DFT results

| compound | space group | theory | calculated band gap [eV] |
|---|---|---|---|
| BeSiO3 | Ibam | DFT-HSE06 | 7.51 |